We ran a mean-field microkinetic model on RPBE//rev-vdW-DF2 (worse than guessing on published processes) on thermal ALD of Mo3Si on Si-terminated Mo3Si(110) from MoBr4, then SiCl4, then H2 (doses: 10 Pa for 2 s then 100 Pa for 10 s then 100 Pa for 10 s, with 5 s purges) (remark: this model missed its lab check; growth from the precursor alone may be false; no growth of Mo3Si; that may be false, as this functional puts deposition too far uphill) and found that its net Mo gain per ALD cycle at a substrate temperature of 100 °C is 0.00 atoms/nm² and its net Si gain per ALD cycle at a substrate temperature of 100 °C is 0.00 atoms/nm². When a C atom (bonded to 3 H and N; one of 2 alike) of gaseous N,N'-diisopropyl-N'',N''-dimethylguanidine (Hguan) (isolated molecule) is calculated with HSE06 ΔSCF on r2SCAN+rVV10 geometries, the C 1s binding energy (referenced to the vacuum level, calibrated to one measured line) is 291.01 eV and the C 1s chemical shift referenced to the carbon atom bonded to 4 H in the free CH4 molecule is 0.17 eV. When Al interstitial in a-Al2SiO5 (charge +3, mean over cells) is calculated with HSE06 on r2SCAN geometries (remark: not checked against measurements; a learned potential made the glass; a lower path may be missing), the energy barrier to migrate 10 Å from the most stable site is 3.11 eV. We ran DFT-r2SCAN on interstitial F at the Lomer edge dislocation in cubic silicon (space group Fd-3m) (Burgers vector 1/2⟨110⟩, line along ⟨110⟩, glide plane (001), core structure: 5/7 ring, one defect per 15.4 Å of line) (remark: not checked against measurements; the crystal between the cell's cores is strongly sheared) and found that its Fermi level above the bulk VBM at which the defect at the core changes between charge states +1 and -1 is 0.41 eV and its charge transition level ε(+1/-1) in the bulk, relative to the VBM is 0.56 eV.